Computed values

We ran LDA on trigonal Hg3S2Se [P3m1] (remark: without LO-TO splitting) and found that its maximum zone-center phonon frequency (no LO-TO splitting) is 281 cm-1.

We ran MACE-MPA-0+D3(BJ) (machine-learned potential) on monoclinic ordered Hg0.375Zn0.625O [Pm] and found that its lowest ω_opt(Γ) (< 0 if imaginary) is 16.83 cm-1.